HSEsol predicts that a (10-10) film of magnesium cadmium zinc sulfide MgCd3Zn2S6 (film thickness ca. 12 Å, Miller–Bravais indices {11-20} in the underlying hexagonal lattice) has a calculated bandgap energy of 3.13 eV.
PET-OMat-S (machine-learned potential) predicts that the Li-Sr-Bi compound LiSrBi (Pnma) has a formation energy per atom of -0.82 eV atom⁻¹.
HSE06 hybrid DFT predicts that neutral V_Ni (site 1 of 2) in AgNiSO4F (P-1) (32-atom supercell) has a calculated widest DOS gap near the Fermi level EF of 3.727 eV, a calculated HOMO-LUMO gap of 0.165 eV, a net spin magnetic moment per cell of 4 Bohr magnetons and a max. atomic spin moment ms of 1.787 Bohr magnetons.
HSE12 gives a sheet of tin titanium niobium sulfide SnTiNb2S8 (Cm) (2-layer) a calculated bandgap energy of 0.00 eV.
WC predicts that the (010) facet of Rh-Cu compound Rh5Cu (C2/m) (d_slab = 5.6 Å) has an average DOS within approximately ±0.2 eV of the Fermi level of 1.860 states/eV per atom.
GGA-PBEsol gives the rubidium lithium chromium bromide Rb2LiCrBr6 (P-3m1) (remark: without LO-TO splitting) a highest optical phonon frequency at Γ of 331 1/cm.
HSE06 hybrid DFT gives neutral H_i in zirconium ruthenium silicide Zr3Ru2Si4 (C2/m) (27-site supercell, all Δμ = 0 relative to the elemental phases) (remark: doubtful: it includes the strain energy of another functional's geometry) a formation energy of 0.23 eV.
MACE-MPA-0+D3(BJ) (machine-learned potential) predicts that the tin platinum sulfide Sn3PtS8 (R-3m) has a lowest zone-centre optic mode frequency (negative when imaginary) of 60.71 1/cm.
MACE-MPA-0 (machine-learned potential) gives a neutral P-on-As antisite in Zr2NiAsP (P63/mmc) (30-atom cell, from the pure elements) a formation energy of -0.62 eV.
DFT-LDA predicts that the calcium copper phosphide CaCu2P2 (I4/mmm) has an average DOS within approximately ±0.4 eV of the Fermi level of 0.302 states/eV per atom.
r2SCAN meta-GGA predicts that the Ir-Co-Pt compound Ir2CoPt (R3m) has a magnetic moment per atom of 0.52 μ_B/atom.
SevenNet-0 (machine-learned potential) gives the (110) facet of Sc-Nb-Ru-Rh compound ScNbRuRh (F-43m) (d_slab = 11.2 Å) a surface energy of 1.34 J/m².
SCAN0 predicts that Nb_Ge in GeCu2O4 (C2/c) (sublattice concentration 1/4) has a calculated HOMO-LUMO gap of 0.000 eV.
HSE06 hybrid DFT predicts that Hg_Ga in GaAl5N3P3 (P3m1) (sublattice concentration 1/4) has a calculated HOMO-LUMO gap of 0.000 eV.
HSE06 hybrid DFT gives the ordered W0.625Mo0.375 (110) surface (P4/mmm) (d_slab = 6.7 Å) (remark: doubtful) an average DOS within approximately ±0.2 eV of the Fermi level of 0.613 states/eV per atom.
GGA-PBEsol predicts that the (110) facet of Pt-Pd compound Pt8Pd (I4/mmm) (d_slab = 17.6 Å) has a calculated bandgap energy of 0.00 eV.
GGA-PBEsol predicts that BaSrTlInI6 (R3) has a formation energy per atom of -1.40 eV atom⁻¹.
r²SCAN+D3(BJ) predicts that neutral Te_I in InTeI (C2/m) (36-atom supercell) has a net spin magnetic moment per cell of 1 Bohr magnetons and a max. atomic spin moment ms of 0.497 Bohr magnetons.
GGA-PBEsol gives a (110) film of Mg-In-Ga compound Mg4In3Ga2 (thickness: approx. 8 Å, indexing: ordered cell, substitution: Al for outermost In) a calculated bandgap energy of 0.00 eV.
TASK gives Ag2Al2SO3 (C2) a CBM effective mass of 0.34 m₀.
HSE06 hybrid DFT predicts that the (11-20) facet of manganese nickel fluoride MnNiF6 (R-3) (d_slab = 9.9 Å) has an electron affinity (EA) of 8.64 eV.
GGA-PBEsol predicts that the (10-10) facet of Cr-Rh compound CrRh5 (P-62m) (d_slab = 12.0 Å) has an E_vac − EF of 4.62 eV.
rSCAN predicts that the (11-20) facet of sodium rhodium sulfide NaRhS2 (P-3m1) (d_slab = 7.2 Å) has a calculated bandgap energy of 0.52 eV.
DFT-LDA predicts that Sb substituting for Ge (next to 2 Ge and 2 Sn) in SnGe (P-4m2) (1 in 16) has a substitutional energy of 0.26 eV.